DFT results

| compound | case | theory | remark | result |
|---|---|---|---|---|
| Al(N(CH3)2)2(C5H5)* → Al(N(CH3)2)(C5H5)* + N(CH3)2* on CoAl(110) (Al/Co termination) | - | harmonic transition-state theory on r2SCAN+rVV10//rev-vdW-DF2 | the same calculation in rev-vdW-DF2 missed its lab check on barriers; the slab's lower magnetic state isn't used | log10(k_rev/s⁻¹) at 300 °C, per site at unit coverages 5.5; log10 of the reactive uptake coefficient per gas-surface collision at T = 300 °C 0.0 |
| gas-phase dissociative electron attachment e⁻ + V(iPr)Cl3 → V(iPr)Cl2 + Cl⁻ | - | B2GP-PLYP-D3(BJ)//ωB97X-D3(BJ) | not checked against measurements; spin-contaminated | thermochemical reaction threshold ΔE(0 K) -0.20 eV |
| HCl-induced splitting of Si(OSiH3)F2-OSiH3 (SiO2 model cluster) at its Si–O bond under aqueous conditions | 3 further explicit waters, etchant at 1 mol/L, its parts already together, a second alternative to the lowest path found, associative path | LC-ωPBE-D3(BJ)/SMD//B3LYP-D4 | this method missed its lab check | ΔG‡ at 25 °C (maximum rise in G from the reactants or any prior minimum) 97.4 kJ mol⁻¹ |
| bare W(110) surface | reaction SiHMe3 → SiMe3* + H* (dissociative adsorption), 1.13 nm² cell | RPBE//r2SCAN+rVV10 | not checked against measurements | energy of reaction, from isolated reactants to product -0.69 eV |
| monoclinic hafnium oxide | iridium interstitial, net spin 1 μB at charge 0 and 0 μB at charge -1, in a metastable form at charge -1 | HISS | one charge is never the lowest (negative U); such values missed their lab check | vertical emission energy for radiative capture of an electron by the defect in charge state 0 0.30 eV; vertical absorption energy for exciting an electron from the defect at charge -1 to the conduction band 3.18 eV |
| hydrogen at a Σ5 coincidence-site-lattice symmetric tilt boundary in fcc Rh, (210) plane and [001] tilt axis | interstitial, 3.1 solute atoms per nm² | PBEsol + Landauer transport | the same calculation in r2SCAN missed its lab check on pure metals' clean boundaries; may not be converged | excess specific resistance relative to the clean boundary 0 fΩ m²; area-specific resistance 0.317 fΩ m²; mean electron reflection probability 42.6 %; conductance per area from the Landauer formula 1.344 ×10¹⁵ S/m² |
| the aqueous oxidation of the Si-Si bond of Si(SiH3)(NH2)(OH)-SiH3 (a cluster model of silicon with nitrogen) by HO2⁻ | 3 further explicit waters, etchant at 1 mol/L, multistep oxidation | DLPNO-CCSD(T)/CBS//B3LYP-D4 plus ωB97M-V/SMD solvation | this method missed its lab check | ΔG‡ at 25 °C (maximum rise in G from the reactants or any prior minimum) 30.4 kJ mol⁻¹; lg(k/s⁻¹) per bond from Eyring theory at 25 °C and c(etchant) = 1 mol/L 7.5 |
| amorphous SiBCN with 8% H (modelled as Si28B24N54C8H10) | reaction B-C + NH3 → B-NH2 + H-C of one molecule with one B-C bond, at the bond with the lowest transition state found | r2SCAN on r2SCAN+rVV10 geometries | barely checked against measurements; the glass is a bond-switching model; this glass's gap and easiest reactions may be those of defects; probably about 0.2 eV too low, to judge by coupled cluster on molecules | activation energy Ea from the lowest-energy pre-reaction state at the bond 1.04 eV |